Calculated properties

Compound	Symmetry	Theory	Result
C16H4N4Cl4	P-1	r2SCAN+rVV10	elastic constant (C11) 26.2 GPa; elastic constant (C12) 9.6 GPa; elastic constant (C13) 9.1 GPa; elastic constant (C22) 42.2 GPa; elastic constant (C23) 19.4 GPa; elastic constant (C33) 16.5 GPa
Cd1 Cs2 Mg1 P2	P-4m2	r2SCAN+rVV10 shifted to the HSE06 gap	refractive index at long wavelengths 2.63; electronic permittivity 6.93; refractive index at 589 nm 2.96; birefringence at long wavelengths 0.113; birefringence at 589 nm 0.163; onset of direct absorption at 1 per μm 1.80 eV
B2 O5 Ra2	P-1	r²SCAN	shear modulus 16.7 GPa; Young's modulus 45.1 GPa; Poisson ratio 0.35; density 6.12 g/cm³; hydrostatic bulk modulus 38.1 GPa; universal anisotropy index 4.6
F9 K3 Li2 Rh1	P-3m1	r²SCAN	nearest neighbours (Li–F) 1.83 Å; nearest neighbours (Rh–F) 1.92 Å; nearest neighbours (K–F) 2.69 Å
Mn3Pt4Al	I4/mmm	r²SCAN	nearest neighbours (Mn–Pt) 2.66 Å; nearest neighbours (Pt–Al) 2.66 Å
Sr3Pd2Al3	Pnma	r²SCAN	energy of formation -0.49 eV/atom
glaserite-type tripotassium sodium diselenate	-	r²SCAN	bulk over shear modulus 1.64; longitudinal sound speed 4.40 km/s; transverse sound speed 2.55 km/s; mean sound speed 2.83 km/s; Debye temperature 336 K; minimum lattice thermal conductivity 0.84 W/(m K)
H2 Li2 Pd1	I4/mmm	r²SCAN	reflectance (450 nm) 44 %; reflectance (550 nm) 56 %; reflectance (633 nm) 60 %; reflectance (650 nm) 60 %
Np1 Sb1 Te1	P4/nmm	r2SCAN+rVV10	band centre from the Fermi level (filled shells, Sb 5p) -2.77 eV; electrons per atom (filled shells, Te 5s) 1.6; band centre from the Fermi level (filled shells, Te 5s) -10.94 eV; electrons per atom (filled shells, Te 5p) 4.3; band centre from the Fermi level (filled shells, Te 5p) -2.61 eV
Ag5 O10 P2	P-1	r²SCAN	shear modulus 22.8 GPa; Young's modulus 60.6 GPa; Poisson ratio 0.33; density 5.51 g/cm³; hydrostatic bulk modulus 41.9 GPa; universal anisotropy index 6.0
Ba1 I8 Rb6	Fm-3m	r2SCAN+rVV10 shifted to the HSE06 gap	onset of direct absorption at 10 per μm 5.59 eV; direct absorption at 589 nm 0.00 per μm; efficiency of an ideal solar cell 0.5 μm thick by direct absorption 0.0 %
Na3CrV2Se6	C2/m	r²SCAN	energy of formation -1.13 eV/atom